First-principles data

We ran HSE06 hybrid DFT on orthorhombic LiMgSbO4 (#74) and found that its V/N is 11.3 Å³/atom.

When the (001) surface of Ir4Al13 (C2/m) is calculated with r2SCAN meta-GGA, the surface energy per unit area is 1.34 J/m².

We ran r2SCAN meta-GGA on MgNiSi3 (Cmmm) and found that its enthalpy of formation is -0.20 eV/atom.

We ran r2SCAN meta-GGA on hexagonal Ta4Cr3 (#191) and found that its largest local moment is 1.19 μ_B, its magnetization is 0.03 T, its abs((N_↑ − N_↓)/(N_↑ + N_↓)) at EF is 5 % and its magnetic energy difference ΔE = E_other − EFM (lowest-energy other order) is -4 meV per magnetic atom.

When LaB12 (Fm-3m) is calculated with r2SCAN meta-GGA, the D_calc is 4.02 g/cm3, the cohesive energy is 6.21 eV/atom and the N(EF) is 0.084 per eV per atom.

When tetragonal Cu2InBS4 (#121) is calculated with r2SCAN meta-GGA, the enthalpy of formation is -0.52 eV/atom.

We ran r2SCAN with independent particles and HSE06's gap on cubic nickel germanate (Ni2GeO4) (#227) (gap: HSE06, wavelength: 589, thickness: 500) and found that its absorption coefficient at 589 nm is 0.00 per μm, its photovoltaic efficiency limit for an absorber thickness of 500 nm is 0.0 %, its independent-particle electronic dielectric constant is 4.16 and its Abbe value is 27.0.

We ran r2SCAN+rVV10 on rhombohedral Li6MgGa2 (#166) and found that its shear elastic modulus is 24 GPa and its Young's modulus (Y) is 57 GPa.

When the tetragonal ordered Hg0.4Cd0.4Zn0.2Se (001) surface (#119) is calculated with r2SCAN meta-GGA (remark: may be polar), the surface energy per unit area is 1.19 J/m².

We ran r2SCAN meta-GGA on L12 ZrAl3 (Pm-3m) and found that its net magnetization is 0.00 μ_B/atom.

When orthorhombic La2TlN (#63) is calculated with r2SCAN meta-GGA, the enthalpy of formation is -1.02 eV/atom.

When Zr3Ni4Si4 (Immm) is calculated with r2SCAN meta-GGA, the enthalpy of formation is -0.91 eV/atom.

When tetragonal ordered Sr0.5Ca0.5O (#123) is calculated with r2SCAN meta-GGA, the bulk elastic modulus is 103 GPa.

When the tetragonal KInTe2 (110) surface (#140) is calculated with r2SCAN+rVV10, the surface energy per unit area is 0.31 J/m².

When rhombohedral Tl2TiTeO6 (#146) is calculated with HSE06 hybrid DFT, the calculated Eg (direct) is 2.08 eV.

We ran r2SCAN+rVV10 on orthorhombic Ca2MgBi2 (#36) and found that its D_calc is 5.60 g/cm3, its formation energy ΔEcp relative to the most competing phases is -22 meV atom⁻¹ and its cohesive energy is 3.17 eV/atom.

We ran G₀W₀@r2SCAN (with r2SCAN's spin-orbit coupling added) on orthorhombic Sr2PdO3 (#71) and found that its smallest direct bandgap in single-shot GW (G₀W₀) with spin–orbit effects is 2.56 eV and its smallest vertical gap minus band gap by single-shot GW including spin-orbit effects is 0.40 eV.

When the monoclinic Hf5ZrN5 (20-1) surface (#12) is calculated with r2SCAN meta-GGA, the surface energy per unit area is 1.72 J/m².

When trigonal LaMg2Bi2 (#164) is calculated with r2SCAN+rVV10, the net magnetization is 0.00 μ_B/atom.

When monoclinic LaNb3O9 (#12) is calculated with HSE06 hybrid DFT, the enthalpy of formation is -2.97 eV/atom.

We ran r2SCAN meta-GGA on rhombohedral Ca3MoO6 (#148) and found that its D_calc is 3.76 g/cm3, its formation energy ΔEcp relative to the most competing phases is -4 meV atom⁻¹ and its cohesive energy is 5.83 eV/atom.

We ran r2SCAN+rVV10 on monoclinic Cu2HgSnSeS3 (#8) and found that its bulk elastic modulus is 72 GPa.

We ran r2SCAN meta-GGA on a dilute Zr solute in Ti6CN2 (P42/mnm) and found that its solution energy of Zr is 0.48 eV, its Zr dissolution enthalpy under solute-saturated conditions is 0.54 eV and its Zr-induced volume change per dopant atom is 6.2 Å^3.

When a S interstitial (S_i) in cubic zinc nitride is calculated with r2SCAN meta-GGA, the binding energy of a single interstitial S atom is -1.45 eV, the relaxation volume of one S interstitial is 17.1 Å^3 and the total magnetic moment of the cell with one extra S atom relative to the pristine cell is 0.00 μ_B.

When the (100) surface of cubic yttrium platinum antimonide (YPtSb) (#216) is calculated with r2SCAN+rVV10, the E_vac − EF is 3.80 eV.

When the orthorhombic Gd11BiAl20O48 (011) surface (#22) is calculated with r2SCAN meta-GGA, the surface energy per unit area is 1.63 J/m².

We ran r2SCAN meta-GGA on the (110) surface of Ni2CuIn (I4/mmm) (no spin) and found that its surface energy per unit area is 1.69 J/m².

We ran r2SCAN meta-GGA on Cu2CdGeTe2S2 (Pmn21) and found that its calculated energy band gap is 0.84 eV.

We ran HSE06 hybrid DFT on triclinic ordered Mg0.875Zn0.125VO2 (#2) and found that its enthalpy of formation is -2.56 eV/atom.

We ran r2SCAN+rVV10 on tetragonal LaRuSi3 (#107) and found that its enthalpy of formation is -0.74 eV/atom.

When the orthorhombic Y2SnSb (010) surface (#63) is calculated with r2SCAN+rVV10, the E_vac − EF is 4.15 eV.

When LiHfS2 (R3m) is calculated with r2SCAN meta-GGA, the enthalpy of formation is -1.65 eV/atom.